{"compound": "NbMoTe3I", "space_group": "Pmmn", "method": "r²SCAN+rVV10", "area-normalized exfoliation energy [meV/Å²]": 22.8, "depth of the highest occupied state below the vacuum level in an isolated layer [eV]": 4.76, "areal magnetization of an isolated monolayer [μB per nm²]": 0, "computed offset of the lowest direct gap above the band gap Eg in a free-standing single layer [eV]": 0.00, "computed Eg(monolayer) − Eg(bulk) [eV]": 0.36}
{"compound": "ScSi2", "space_group": "Cmcm", "system": "elements: metals", "method": "DFT (r2SCAN)", "lowest formation energy of an AB + BA antisite defect pair [eV]": 2.87}
{"compound": "Sc18Sn4N17", "space_group": "P-3m1", "system": "(0001) surface", "method": "r²SCAN+rVV10", "surface energy per unit area [J/m²]": 0.59}
{"compound": "lithium tantalum selenide LiTa4Se8", "space_group": "C2/m", "method": "r²SCAN+rVV10", "magnetic moment per atom [μB per atom]": 0.00}
{"compound": "Ga6Al7Sb13", "space_group": "R3", "method": "hybrid DFT (HSE06)", "computed smallest direct band-gap energy Eg,dir [eV]": 1.58, "computed SOC-corrected band gap [eV]": 1.22}
{"compound": "cubic SrF2", "experimental value": "electronic permittivity = 2.08 (fluorite)", "method": "DFT (r2SCAN)", "ε∞ (r2SCAN)": 2.16}
{"compound": "HgGaGeI", "space_group": "Pmma", "method": "HSE06+D3", "computed E_gap [eV]": 1.05}
{"compound": "potassium silver vanadium oxide KAg2VO4", "space_group": "I4/mcm", "method": "r²SCAN+rVV10", "volumetric mass density [g/cm³]": 4.50, "decomposition energy (negative if stable) [meV atom⁻¹]": 67, "cohesive energy [eV atom⁻¹]": 4.54}